Computed values

Hf2TiSnS8, atomically thin sheet, ΔL/L0 = +1.5% along the in-plane direction orthogonal to a shortest lattice vector, other dimensions clamped by PBEsol (remark: doubtful: the differences between the cells may be largely numerical noise or rounding) => conduction-band effective mass 0.35 mₑ
GeC3O8 [C2], +1% uniaxial strain along [100] by LDA => conduction-band effective mass 1.01 mₑ
InAlSb2 [P-4m2, #115], uniaxial strain ε = -0.5% along [100] by PBEsol => conduction-band effective mass 0.04 mₑ
MoSe2, sheet, +2.4% uniaxial strain in its plane, at right angles to a shortest lattice vector by LDA => conduction-band effective mass 0.53 mₑ
KBe2BO3F2 [R32, #155], at 5 GPa by PBEsol => conduction-band effective mass 0.57 mₑ
Al4PAs2Sb [Amm2, #38] by PBEsol => conduction-band effective mass 0.29 mₑ
ReO3-type tungstia, uniaxial strain ε = -1% along [110] by r²SCAN (remark: doubtful) => conduction-band effective mass 0.26 mₑ; vs experiment: unstrained WO3 (P21/c): electron mass 0.9 m_e (298 K, approximate value)
K2AgTaS4 [Fddd, #70] by revPBE (remark: doubtful) => conduction-band effective mass 1.76 mₑ
NaLiS2 [P63/mmc, #194], (0001) in-plane biaxial strain of +1.5% by PBEsol => conduction-band effective mass 0.39 mₑ
Ca3Mn2O7 [Cmc21, #36], uniaxial strain ε = +3% along [001] by PBEsol => conduction-band effective mass 1.38 mₑ
MgLaLuO4 [I4mm, #107] by PBEsol => conduction-band effective mass 0.54 mₑ
LiAgCl2 [R-3m, #166] by r²SCAN => conduction-band effective mass 0.41 mₑ